When Ti8N5 (P-4m2, no. 115) is calculated with DFT-PBEsol, the ΔHf is -1.58 eV/atom.
When tetragonal SiS2 (I-42d, no. 122) is calculated with QSGW with the vertex, the vertex-corrected QSGW band gap is 4.97 eV and the lowest direct QP bandgap (QSGW incl. vertex correction) is 5.08 eV.
When HgBeTe2 (I-42d) is calculated with HSEsol, the calculated bandgap energy is 1.94 eV.
We ran DFT (r2SCAN) on Sr2CuO3 (Immm, no. 71) and found that its particle elongation (Gibbs–Wulff construction) is 1.06, its Wulff shape flatness is 1.22, its percentage area of the main crystallographic form in the equilibrium habit is 37 %, its area-weighted mean surface energy from the Wulff construction is 0.849 J m⁻², its formation energy ΔEf for a 5 nm crystallite is -2.210 eV/atom and its sphericity Ψ of the equilibrium particle shape is 0.86.
We ran DFT (r2SCAN) on a dilute O solute in alpha-Ti3AlC2 and found that its ΔH_sol(O on C site) is -5.78 eV, its C-site substitutional solution enthalpy of O at solute saturation is -0.26 eV and its change in supercell volume on replacing one carbon atom with oxygen is -2.4 Å^3.
We ran DFT (r2SCAN) on the (012) surface of Y3Ag3Ga8 (Immm) and found that its specific surface energy is 1.06 J m⁻².
When RuGa3 (P42/mnm) is calculated with hybrid DFT (HSE06), the calculated bandgap energy is 0.80 eV.
When a neutral nitrogen vacancy in ScTaN2 (P4/mmm, no. 123) is calculated with DFT (r2SCAN), the vacancy-induced change in total magnetic moment is 0.00 μ_B.
When a (10-11) slab of Zr2ZnN (P63/mmc, no. 194) is calculated with DFT (r2SCAN), the work function Φ is 3.55 eV.
We ran HSE06+D3 on CsSmZnTe3 (Cmcm, no. 63) (remark: 4f moments left out) and found that its magnetic moment is 0.00 μB per atom.
We ran DFT (r2SCAN) on cubic ZrO (nonmagnetic calculation) and found that its mass density is 7.44 g/cc, its cohesive energy of the solid is 6.69 eV/atom and its DOS(EF) is 0.445 per eV per atom.
When Li4Ba3Bi4 (Immm, no. 71) is calculated with DFT (r2SCAN), the mean atomic volume is 30.7 Å³/atom.